First-principles data

* hexagonal NiCN2 in P-6m2, No. 187, under an applied pressure of 16 GPa: PBEsol dilatation ΔV/V -11.41 %
* rhombohedral CsRbSn2O3 in R-3m, No. 166, under an applied pressure of 6 GPa: r2SCAN dilatation ΔV/V -15.25 %
* trigonal Ac2O3 in P-3m1, No. 164, under an applied pressure of 4 GPa: HSE06 dilatation ΔV/V -3.593 %
* trigonal Sn2PbSi in P3m1, No. 156, under an applied pressure of 1.5 GPa: r2SCAN dilatation ΔV/V -3.075 %
* InSbO3 in R3m, at 4.5 GPa: r2SCAN dilatation ΔV/V -5.111 %
* trigonal Ga6Se5S in P3m1, No. 156, under an applied pressure of 3 GPa: r²SCAN+D3(BJ) dilatation ΔV/V -7.398 %
* 3R-WS2 in R3m, at 3 GPa: rev-vdW-DF2 dilatation ΔV/V -5.209 %
* InAl2PAs2 in I-4m2, at 1 GPa: r2SCAN dilatation ΔV/V -1.299 %
* tetragonal ordered AlP0.8As0.2 in I-4, No. 82, under an applied pressure of 1 GPa: r2SCAN dilatation ΔV/V -1.104 %
* In4GaP4As in I-4m2, at 1 GPa: HSE06 dilatation ΔV/V -1.381 %
* trigonal Co5Pd in P-3m1, No. 164, under an applied pressure of 15 GPa: r2SCAN dilatation ΔV/V -6.074 %
* trigonal ordered PtSe1.2Te0.8 in P3m1, No. 156, under an applied pressure of 0.5 GPa: r²SCAN+D3(BJ) dilatation ΔV/V -1.008 %
* trigonal ordered Sn0.25Si0.25Ge0.5 in P3m1, No. 156, under an applied pressure of 4.5 GPa: r2SCAN dilatation ΔV/V -5.786 %
* Sc2CoAg in P4/mmm, at 6 GPa: r2SCAN dilatation ΔV/V -5.666 %
* In4BiSb3 in I4mm, at 1.5 GPa: r2SCAN dilatation ΔV/V -5.079 %
* tetragonal HfO2, under an applied pressure of 5 GPa: r2SCAN dilatation ΔV/V -2.328 %
* chalcopyrite CuInSe2, under an applied pressure of 2 GPa: r2SCAN dilatation ΔV/V -2.967 %
* trigonal Mg2Zn2S3Te in P3m1, No. 156, under an applied pressure of 6 GPa: HSE06 dilatation ΔV/V -8.437 %
* tetragonal ScGaAlN3 in I4mm, No. 107, under an applied pressure of 8 GPa: r2SCAN dilatation ΔV/V -3.220 %
* rhombohedral B6P in R-3m, No. 166, under an applied pressure of 10 GPa: PBEsol dilatation ΔV/V -4.394 %
* tetragonal V2Sn in I4/mmm, No. 139, under an applied pressure of 3 GPa: r2SCAN dilatation ΔV/V -1.798 %
* trigonal AlB2P3 in P3m1, No. 156, under an applied pressure of 5 GPa: PBEsol dilatation ΔV/V -4.026 %
* Pd3Se2 in R32, at 7.5 GPa: r2SCAN dilatation ΔV/V -6.232 %
* trigonal Ni2AuSn2 in P3m1, No. 156, under an applied pressure of 3 GPa: r2SCAN dilatation ΔV/V -2.153 %
* rhombohedral ordered Sn0.5Ge1.5O3 in R3, No. 146, under an applied pressure of 0.5 GPa: r²SCAN+rVV10 dilatation ΔV/V -1.623 %
* tetragonal Ga3P2Sb in I-4m2, No. 119, under an applied pressure of 1.5 GPa: r2SCAN dilatation ΔV/V -1.923 %
* rhombohedral BaTiO3 in R3m, No. 160, under an applied pressure of 4 GPa: PBEsol dilatation ΔV/V -2.808 %
* Ga2Al3N5 in I4/mmm, at 8 GPa: r2SCAN dilatation ΔV/V -2.803 %
* tetragonal Zn2SiO4 in I-42m, No. 121, under an applied pressure of 6 GPa: r2SCAN dilatation ΔV/V -4.786 %
* 2H-WSe2 in P63/mmc, at 1.5 GPa: r²SCAN+D3(BJ) dilatation ΔV/V -2.972 %
* trigonal InGa2PSb2 in P3m1, No. 156, under an applied pressure of 4 GPa: r2SCAN dilatation ΔV/V -6.218 %
* tetragonal VMo3Cu4Al4 in I4mm, No. 107, under an applied pressure of 4 GPa: r2SCAN dilatation ΔV/V -2.299 %